Computed values

With ωB97M-V/SMD//B3LYP-D4 with no outer waters, we obtain for aqueous [Ir(CH3N5)(OH)(H2O)4]²⁺ (octahedral, singlet, ligand bound by 1 ring N, protonated at ring N; ligand, in any protonation state: 5-aminotetrazolate) a HOMO energy of -9.351 eV, a LUMO energy (may be a diffuse state) of 0.377 eV, a continuum solvation energy of -891.4 kJ/mol and a dipole moment (about the center of mass) of 5.90 D.